Calculated properties

[r²SCAN] Mg2SnSeI4(041) (Cmcm) (remark: perhaps lowered by a distortion): surface energy = 0.04 J/m2
[r²SCAN] GaHf2NTe2(01-12) (P-3m1) (remark: perhaps lowered by a distortion): surface energy = 0.10 J/m2
[r²SCAN+rVV10] BeF2 (Cm), (010) surface: surface energy = 0.82 J/m2
[r²SCAN] GeSClF(021) (Pna2_1): surface energy = 0.03 J/m2
[r²SCAN+rVV10] InAsSe3(001) (P2_1/m): surface energy = 0.16 J/m2
[r²SCAN] HfCo3B2 (P6/mmm), (11-21) surface, no spin: surface energy = 2.93 J/m2
[r²SCAN+U] MoTeO6(101) (P2_1): surface energy = 0.90 J/m2
[r²SCAN+rVV10] gallium(III) telluride (Ga2Te3) (I-4), (101) face (remark: may be polar): surface energy = 0.42 J/m2
[GGA-PBEsol] Mo2ZnN(10-11) (P6_3/mmc): surface energy = 2.04 J/m2
[r²SCAN] tantalum hemicarbide (Ta2C) (P6_3/mmc), (20-23) face: surface energy = 2.83 J/m2
[r²SCAN] orthorhombic potassium calcium fluoride(110) (Pnma): surface energy = 0.48 J/m2
[r²SCAN] TlHf2S4(101) (Pnma): surface energy = 0.43 J/m2
[DFT-LDA] YGe3(041) (Cmcm): surface energy = 1.09 J/m2
[r²SCAN] BaSc2Te4(001) (P2/m): surface energy = 0.41 J/m2
[r²SCAN] Mg7RuMo16O56(001) (P1): surface energy = 0.22 J/m2
[r²SCAN] Mg3Ni5Pt(11-26) (R-3m): surface energy = 1.84 J/m2